DFT results

crystal; symmetry; case; functional; remark; result
wurtzite Al0.75Sc0.25N with hafnium substituted on 6.25% of cation sites and a compensating cation-vacancy concentration of 2.08% of cation sites; -; stress-free, one quasi-random Al32Sc12Hf3N48 cell, single domain; HSE; not checked against measurements; "elastic constant C11 307 GPa; elastic constant C12 152 GPa; elastic constant C13 127 GPa; elastic constant C33 214 GPa; elastic constant C44 109 GPa"
alpha-quartz SiO2; P3221; Cu–Sn complex (Cu_i–Sn_Si), charge +1; r²SCAN; such values missed their lab check; "initial-state Si 2p binding-energy shift from the perfect crystal (one atom 4.1 Å from the defect's centre, the lower in value of 2 sorts there) 0.59 eV; initial-state Si 2p binding-energy shift from the perfect crystal (one atom 4.1 Å from the defect's centre, the higher in value of 2 sorts there) 1.18 eV"